underdense amorphous InGaZnO4 of density 4.75 g/cm³, O atom (bonded to 1 In and 2 Ga at 1.83 to 2.19 Å), pristine, quenched model 4 by r2SCAN with semicore states (remark: such values missed their lab check; a learned potential made the glass) -> ¹⁷O quadrupole coupling constant (C_Q) -5.37 MHz